a free-standing (010) film of 4 cation layers cut from polar orthorhombic (Pca21) Hf0.5Zr0.5O2, polar axis c, Hf and Zr in alternate planes, with 2 × (O replaced by 2 F) on each face per 27 Å² cell by HSE06 on r2SCAN+rVV10 geometries (remark: not checked against measurements; it may have no barrier to the lower form; only metastable; the k-mesh can miss a band edge) → ionisation energy I measured to the upper of the slab's two vacuum levels 10.79 eV, ionisation energy on the lower-vacuum-level side 8.53 eV, electron affinity χ on the side with the higher vacuum level 5.18 eV, electron affinity (E_vac − EC), lower-E_vac surface 2.92 eV, theoretical VBM–CBM gap (counting any surface states) 5.61 eV
a free-standing (-111) film of 2 cation layers cut from monoclinic (P21/c) ZrO2, in-plane lattice relaxed, with areas as cut, bare by HSE06 on r2SCAN+rVV10 geometries (remark: this method missed its lab check; the k-mesh can miss a band edge) → depth of the bulk valence band maximum below the average of the two surface vacuum levels 7.83 eV